{"formula": "BaAgZn2", "sg": "R-3m", "xc": "HSE06", "bulk modulus B [GPa]": 37}
{"formula": "monoclinic S8Ta2TiW", "sg": "P2/m, monoclinic", "xc": "rVV10", "bulk modulus B [GPa]": 48}
{"formula": "monoclinic In3S4", "sg": "C2/m, monoclinic", "xc": "PET-OMat-S (machine-learned potential)", "bulk modulus B [GPa]": 42}
{"formula": "hexagonal Ag5Ta", "sg": "P-62m, hexagonal", "xc": "PET-OMat-S (machine-learned potential)", "bulk modulus B [GPa]": 114}
{"formula": "NbIrSi", "sg": "F-43m", "xc": "PBEsol", "bulk modulus B [GPa]": 219}
{"formula": "orthorhombic AuPd3", "sg": "Cmmm, orthorhombic", "xc": "PBEsol", "bulk modulus B [GPa]": 196}
{"formula": "trigonal CuNi2Ti3", "sg": "P-3m1, trigonal", "xc": "MACE-MPA-0 (machine-learned potential)", "bulk modulus B [GPa]": 136}
{"formula": "hexagonal Cd3S2Te", "sg": "P6_3mc, hexagonal", "xc": "PBEsol", "bulk modulus B [GPa]": 52}
{"formula": "hexagonal Au5Li", "sg": "P-62m, hexagonal", "xc": "PET-OMat-S (machine-learned potential)", "bulk modulus B [GPa]": 108}
{"formula": "tetragonal Al6Ni3PtRu2", "sg": "P4/mmm, tetragonal", "xc": "PBEsol", "bulk modulus B [GPa]": 190}
{"formula": "cubic BiInTi6", "sg": "Pm-3, cubic", "xc": "r²SCAN", "bulk modulus B [GPa]": 116}
{"formula": "monoclinic AsBaPb", "sg": "P2_1/m, monoclinic", "xc": "PET-MAD-S 1.6 (machine-learned potential)", "bulk modulus B [GPa]": 32}
{"formula": "tetragonal AlFeSn", "sg": "I4mm, tetragonal", "case": "lattice fixed to that of FeAlGe", "xc": "r²SCAN", "bulk modulus B [GPa]": 268}
{"formula": "Ca", "sg": "I4/mmm", "xc": "MEAM (force field)", "remark": "doubtful", "bulk modulus B [GPa]": 18, "expt.": "Ca (Fm-3m): bulk modulus 17.5 GPa (298 K)"}
{"formula": "CsRbZnFeH6", "sg": "P3m1", "xc": "PBEsol", "bulk modulus B [GPa]": 28}
{"formula": "hexagonal Fe3SnTe2", "sg": "P6_3/mmc, hexagonal", "xc": "rVV10", "bulk modulus B [GPa]": 50}
{"formula": "tetragonal AlCoGe", "sg": "P4/nmm, tetragonal", "xc": "MACE-MPA-0 (machine-learned potential)", "bulk modulus B [GPa]": 138}
{"formula": "tetragonal Al2Co2HfIr2Re", "sg": "P-4m2, tetragonal", "xc": "MACE-MPA-0 (machine-learned potential)", "bulk modulus B [GPa]": 224}
{"formula": "monoclinic CuY2Zn2", "sg": "C2/m, monoclinic", "case": "lattice fixed to that of La2Zn2Cu", "xc": "PET-OMat-S (machine-learned potential)", "bulk modulus B [GPa]": 35}
{"formula": "tetragonal GeO4Ti", "sg": "I-4, tetragonal", "case": "lattice fixed to that of SiGeO4", "xc": "MACE-MPA-0 (machine-learned potential)", "bulk modulus B [GPa]": 28}
{"formula": "orthorhombic AlCo2Nb2", "sg": "Immm, orthorhombic", "xc": "HSE06", "bulk modulus B [GPa]": 208}
{"formula": "orthorhombic Au5Fe2Si", "sg": "Pbam, orthorhombic", "xc": "r²SCAN", "remark": "not the ground state", "bulk modulus B [GPa]": 137}
{"formula": "monoclinic As4BeGeSiZn", "sg": "C2, monoclinic", "case": "C2-ordered", "xc": "SevenNet-0+D3(BJ) (machine-learned potential)", "bulk modulus B [GPa]": 64}
{"formula": "trigonal ytterbium oxysulfide (Yb2O2S)", "sg": "P-3m1, trigonal", "case": "at p = 3 GPa", "xc": "r²SCAN", "bulk modulus B [GPa]": 154}